DFT results

According to rVV10, thiourea phase I (CH4N2S) (4 GPa) has a V/N of 9 Å³/atom.

According to hybrid DFT (HSE06), Ag8Pb (space group I4/mmm) has an E_form of 0.0 eV/atom.

At the DFT-PBEsol level, AuC2N3 (space group Cmcm) shows an E_form of 0.4 eV/atom.

At the DFT-PBEsol level, LuCuNiGe2 (space group I-4m2) shows an E_form of -0.6 eV/atom.